We ran r2SCAN+U on rhombohedral MnO3Tc (R3c) and found that its formation enthalpy is -1.9 eV/atom.
When orthorhombic Li3NbO3 (Pnma) is calculated with r2SCAN, the volumetric mass density is 4.08 g cm⁻³, the decomposition energy (negative if stable) is 93 meV/atom and the energy of cohesion is 5.06 eV/atom.
When FeGaO3 (C2/m) is calculated with r2SCAN+U, the V/N is 11 Å³ per atom.
We ran HSE06 on triclinic AlCLi3O7Si (P-1) and found that its formation enthalpy is -2.4 eV/atom.
We ran r2SCAN+rVV10 on monoclinic BiCu2V (P21/c) and found that its formation enthalpy is 0.1 eV/atom.
When hexagonal AlMnO6Sc2 (P-6m2) is calculated with r2SCAN, the volumetric mass density is 4.17 g cm⁻³ and the energy of cohesion is 6.44 eV/atom.
When rhombohedral Br3Cl3Cr2 (R32) is calculated with r2SCAN+U, the bulk modulus B0 is 31 GPa.
We ran r2SCAN on the hexagonal BFeRu2(10-12) surface (P63/mmc) and found that its E_surf is 2.6 J/m².